First-principles data

SCAN predicts that rock-salt NbC (Fm-3m) has a density of states N(E) averaged over approximately EF ± 0.4 eV of 0.353 states/eV per atom. mBEEF predicts that Bi₂O₂Te (I4/mmm, no. 139) has a density of states N(E) averaged over approximately EF ± 0.4 eV of 0.052 states/eV per atom. r2SCAN predicts that a neutral Pd vacancy (V_{Pd}) (3-fold site) in Pd₅S₂ (palladium sulfide) (P1̄, no. 2) (28-atom cell) has a density of states N(E) averaged over approximately EF ± 0.4 eV of 0.572 states/eV per atom. r²SCAN+rVV10 gives CaPd4Ga6 (P-6m2) a density of states N(E) averaged over approximately EF ± 0.4 eV of 0.333 states/eV per atom.